First-principles data

Crystal  Space group  Method  Remark  net magnetization [μB/atom]
trigonal magnesium antimonate  P-31m  r²SCAN+rVV10  -  0.0
tetragonal Sc2SiSe  I41/amd  r²SCAN  -  0.0
tetragonal Ti2Zn3  P4/m  r²SCAN  -  0.0
Ge2As2Se5  P-3m1  r²SCAN+rVV10  -  0.0
monoclinic GeP  C2/m  r²SCAN  -  0.0
orthorhombic neodymium orthochromite  Pnma  HSE  4f moments left out  0.0
orthorhombic TbAuAl2  Cmcm  r²SCAN  4f moments left out  0.0
rhombohedral NaSr3Be3(BO3)3F4  R3m  r²SCAN  -  0.0
monoclinic Sc6S5  C2/m  r²SCAN+rVV10  -  0.0
cubic TiVMo2  Fm-3m  r²SCAN  -  0.0
orthorhombic BiScO4  Cmmm  HSE  -  0.0
cubic Li2CdGe  Fm-3m  r²SCAN+rVV10  -  0.0
rhombohedral Al6C3N2  R-3m  r²SCAN  -  0.0
spinel Dy2CdS4  -  r²SCAN+rVV10  4f moments left out  0.0
monoclinic TaMoC  C2/m  DFT-LDA  -  0.0
LaInS3  Pnma  r²SCAN  -  0.0
monoclinic NaSn3Se6  P21/m  r²SCAN  -  0.0
monoclinic Pt3Cu7  C2/m  r²SCAN  -  0.0
rhombohedral Ca4Se3  R-3m  r²SCAN  -  0.0
monoclinic PbTiO4  P2/c  HSE  -  0.0
monoclinic Ca7V3N9  P21  r²SCAN  -  0.0
cubic Sc3MgPt2  Fd-3m  r²SCAN  -  0.0
La3Pd3Au2  P-62m  r²SCAN  -  0.0
trigonal BaSr7Ta32O88  P312  r²SCAN  -  0.0
cubic YScFe4  F-43m  r²SCAN  -  1.2
ilmenite-type ZnMnO3  -  r²SCAN  the magnetic order is undecided  0.6
Sr3CoON2  P4/mmm  r²SCAN  -  0.0
trigonal trimagnesium diphosphide  P-3m1  r²SCAN+rVV10  -  0.0
orthorhombic CaYCu3  Cmcm  r²SCAN  -  0.0
orthorhombic gadolinium manganite  Pnma  r²SCAN+U  -  0.6
monoclinic stannous phosphite  Cc  r²SCAN+rVV10  -  0.0
B20 cobalt monosilicide  P213  r²SCAN  -  0.0